{"formula": "amorphous HfO2 film surface with an areal OH density of 6.7/nm²", "case": "reaction O-H* + Hf(MeCp)2Me2 → O-Hf(MeCp)Me2* + MeCpH (Hf(MeCp)2Me2 = dimethylbis(methylcyclopentadienyl)hafnium) at a full inhibitor layer of acetic acid (bound by AcOH + OH* → C2H3O2* + H2O; 6.7 per nm²), less one molecule per cell,, 1.19 nm² of surface per supercell", "xc": "HSE06-D3(BJ)//r²SCAN+rVV10", "remark": "not checked against measurements; a surface atom is drawn up, over an unknown barrier; one patch of a glass that a learned potential made", "reaction energy with the products still adsorbed, referenced to the separated reactants [eV]": 0.09, "reaction energy between isolated reactants and isolated products [eV]": 0.30}
{"formula": "BH2* → BH* + H* on Rh(211)", "xc": "rev-vdW-DF2", "remark": "not checked against measurements", "reaction energy with each species adsorbed separately [eV]": -0.38}